Within vdW-DF-cx, CaLa2CoNi [Pm] (remark: doubtful: it includes the strain energy of another functional's geometry) is found to have a mixing energy relative to CaLa2Ni2 and CaLa2Co2 in the Cmmm structure of -6.100 meV/atom.